Computed values

According to r2SCAN shifted to the HSE06 gap, K2S2O7 (potassium pyrosulfate) in #15 has a long-wavelength limit of the optical refractive index n_∞ of 1.55, an electronic dielectric constant of 2.40, a refractive index at a wavelength of 589 nm of 1.56, a birefringence Δn at long wavelengths of 0.005, a Δn at 589 nm of 0.005 and a V-number of 82.

According to r²SCAN, Rh3Mg2CaO8 in #160 has an average Bader charge of Ca of 1.57 e, an average Bader charge of Mg of 1.75 e, an average Bader charge of Rh of 1.42 e and an average Bader charge of O of -1.17 e.